compound  case  theory  remark  O-In bond distance [Å]  r(O_surf–Hf_ads) [Å]
hydroxylated (111) surface of bixbyite-type In2O3 with a bridging OH coverage of 3.4 nm⁻²  surface O atom (bonded to 2 In, and to Hf of the adsorbate; 0.4 Å below the adsorbate-free surface's top heavy atom) beside reacted Hf(NMe2)4 (turned into C8H25HfN4 (with H from the slab, on In and O)), coverage 0.56 × 10¹⁴ cm⁻²  r2SCAN+rVV10  other products may be lower  2.23  2.18